Simulation summary

compound, symmetry, method, result
BaCuSi₂, Cmcm, MACE-MPA-0 (machine-learned potential), volume per atom 21.5 Å³ per atom
NiHgGa, P4₂/mmc, PET-OMat-S (machine-learned potential), formation enthalpy -0.04 eV per atom